Calculated properties

DFT-r2SCAN predicts that AlAs2Ga5P4 (#156) (uniaxial [11-20] strain of +2%) has an energy difference ΔE with respect to the unstrained lattice of 3.255 meV atom⁻¹ and a uniaxial stress σ (positive in tension) of 2.407 GPa. DFT-HSE06 predicts that AlCCo2Fe (#123) (-1% equibiaxial strain in (100)) (remark: doubtful: the reference from which the result counts may be unsound) has an energy difference ΔE with respect to the unstrained lattice of -23.91 meV atom⁻¹ and an average in-plane stress (tensile positive) of -6.595 GPa. DFT (LDA) predicts that CaCuFTe (#129) (+1.5% equibiaxial strain in (001)) has an energy difference ΔE with respect to the unstrained lattice of 2.385 meV atom⁻¹ and an average in-plane stress (tensile positive) of 1.391 GPa. r2SCAN+D3(BJ)-ATM gives Ca2S4Th (#65) (uniaxial [001] strain of -3%) an energy difference ΔE with respect to the unstrained lattice of 7.384 meV atom⁻¹ and a uniaxial stress σ (positive in tension) of -2.916 GPa.